Simulation summary

[PBEsol] HfMgTi2Bi2 (I4mm): ΔE_f = -0.18 eV atom⁻¹
[MACE-MPA-0+D3(BJ) (machine-learned potential)] Li2SnBr6 (P-31m): ΔE_f = -1.37 eV atom⁻¹
[r²SCAN] Ag3Ge (P63/mmc): ΔE_f = 0.13 eV atom⁻¹
[vdW-DF-C09] Pb4HgTe5 (I4/mmm) (remark: doubtful: it includes the strain energy of another functional's geometry): ΔE_f = -0.31 eV atom⁻¹
[r²SCAN] Zr2Mo2C3N (R-3m): ΔE_f = -0.57 eV atom⁻¹
[r²SCAN] Ti2Co8NiGa (P3m1) (remark: doubtful: it includes the strain energy of another functional's geometry): ΔE_f = -0.09 eV atom⁻¹
[rVV10] SnVS2Se2 (P-6m2): ΔE_f = -0.37 eV atom⁻¹
[mBEEF] HfFeCu4 (F-43m): ΔE_f = -0.01 eV atom⁻¹